Computed values

Within PBEsol, ordered Mg0.2Zn0.8Se in I-4m2, No. 119 (-3% (001) biaxial strain) is found to have a calculated E_gap of 1.4 eV. Ba2MgCd3Sb4 in C222, No. 21 was studied in HSE06, where its calculated E_gap equals 0.2 eV. Within HSE06, stannite-type Cu2MnSnS4 (+1.5% (110) biaxial strain) is found to have a calculated E_gap of 1.2 eV. Experimentally, unstrained Cu2MnSnS4 (stannite, I-42m) has a band gap of 1.59 eV (direct). Within r²SCAN+rVV10, Sr2AgAuCo2Si4 in C222, No. 21 is found to have a calculated E_gap of 0.0 eV. Within HSEsol, HfZr5Al3N3 in Cm, No. 8 is found to have a calculated E_gap of 0.0 eV. Within rVV10, WTa2S5Te in Cm is found to have a calculated E_gap of 0.0 eV. Within MN15, SrAl2Te4 in P4/nbm, No. 125 (-1% (110) biaxial strain) is found to have a calculated E_gap of 3.5 eV. SnSi2 in C2/m, No. 12 was studied in HSE06, where its calculated E_gap equals 0.8 eV. Ti4Si3Pt in Cmmm, No. 65 (in the Ti4Si3Ge lattice) was studied in HSE06, where its calculated E_gap equals 0.0 eV. M'-type GdTaO4 was studied in M06-SX, where its calculated E_gap equals 6.3 eV. Within r²SCAN, TaVSi2 in P2/m, No. 10 is found to have a calculated E_gap of 0.0 eV. Within HSE06, Sn2Ge2SSe3 in R3m, No. 160 (+1.5% uniaxial deformation along [11-20], cell otherwise fixed) is found to have a calculated E_gap of 0.5 eV. In5Ge in Cmmm, No. 65 (in the In5Sn lattice) was studied in HSE06, where its calculated E_gap equals 0.0 eV. In3Ga2Al2N7 in I-4m2, No. 119 was studied in PBEsol, where its calculated E_gap equals 0.7 eV. Within HSE06, Rb2NaLiSe2 in P-4m2 (on the lattice of Rb2NaLiS2) is found to have a calculated E_gap of 3.7 eV. Within r²SCAN50, GeO2 in C2/m, No. 12 is found to have a calculated E_gap of 8.0 eV. As measured, GeO2 (amorphous) has an optical gap of 5.6 eV (absorption edge, fused glass). Within HSE06, LaCu4In in F-43m is found to have a calculated E_gap of 0.4 eV. Within WC, Mn2CoSn in F-43m, No. 216 (+2.4% uniaxial deformation along [111], cell otherwise fixed) is found to have a calculated E_gap of 0.0 eV. Sc5C3N in P63mc was studied in evGW0@r²SCAN, where its calculated E_gap equals 0.6 eV. Within TASK, ordered CdS0.25Se0.75 in R3m, No. 160 (-1% (0001) biaxial strain) is found to have a calculated E_gap of 2.0 eV. Within GW (G₀W₀@r²SCAN), anti-Ruddlesden-Popper Ca4Sb2O in I4/mmm (on the lattice of Ca4Bi2O) is found to have a calculated E_gap of 2.2 eV. SrCaAl4O8 in Pm, No. 6 was studied in HSE06, where its calculated E_gap equals 6.7 eV. Within HSE06, NiSe in P42/mmc, No. 131 (remark: doubtful) is found to have a calculated E_gap of 0.4 eV. NbPd2Cu in P4/mmm was studied in WC, where its calculated E_gap equals 0.0 eV.